RPBE on r2SCAN+rVV10 geometries run on (001)-oriented polar orthorhombic ZrO2 film (space group Pca2_1) between two short-circuited NiAl(110) electrodes, sharp-interface monodomain model, 8 cation planes, NiAl (CsCl prototype) strained to the film's in-plane cell, cubic fluorite reference for P (remark: not checked against measurements; the electrode is strained by up to 7.8%; an electrode reconstructed) finished: normal component of the electric field within the film (negative if directed against the polarisation) = -2.0 MV/cm